Computed values

We ran PBEsol+DMFT on monoclinic MoSe8V2W (Cm) (-2.4% equibiaxial strain in (100)) (remark: doubtful: differences from other cells or methods may come from unequal k-meshes, smearings or other settings) and found that its effective mass enhancement is 1.269.